DFT results

crystal & space group & functional & result \\
\hline
Na$_{3}$Y$_{2}$GaO$_{6}$ & C2/m & DFT (r2SCAN) & formation enthalpy -2.64 eV atom⁻¹ \\
Ba$_{2}$Ge & Fm-3m & r2SCAN+rVV10 & mass per unit volume 4.58 g/cm³; decomposition energy (negative if stable) 54 meV/atom; E$_{coh}$ 3.45 eV atom⁻¹ \\
Ba$_{2}$LuWO$_{6}$ & R-3m & r2SCAN+U & mass per unit volume 8.33 g/cm³ \\
CaLu$_{3}$Au$_{4}$ & Im-3m & DFT (r2SCAN) & mass per unit volume 12.88 g/cm³; decomposition energy (negative if stable) 26 meV/atom; E$_{coh}$ 4.48 eV atom⁻¹; density of states at the Fermi level 0.52 per eV per atom \\
PtGeS & Pca2$_{1}$ & hybrid DFT (HSE06) & calculated E$_{gap}$ 1.42 eV \\
LiTaO$_{2}$ & P6$_{3}$/mmc & HSEsol & formation enthalpy -2.56 eV atom⁻¹ \\
PbAl$_{2}$S$_{4}$ & Cccm & hybrid DFT (HSE06) & calculated minimum vertical gap between the valence and conduction bands 3.49 eV \\
EuAl$_{2}$H$_{8}$ & P-1 & r2SCAN+U, with Eu²⁺ and U = 5 eV & energy position of the first unoccupied 4f state from r²SCAN+U 11.3 eV; top of the occupied 4f states (r2SCAN+U) 0.8 eV \\
Pd3Sn7Sb2 & P3m1 & DFT-PBE & mass per unit volume 7.65 g/cm³; decomposition energy (negative if stable) 27 meV/atom \\
LiNi3O3F & P4/mmm & r2SCAN+U & V/N 9.0 Å³/atom \\
Cu$_{2}$HgI$_{4}$ & I-42m & hybrid DFT (HSE06) & calculated E$_{gap}$ 1.63 eV \\
CsCrS2 & R-3m & DFT-PBE & formation enthalpy -0.85 eV atom⁻¹ \\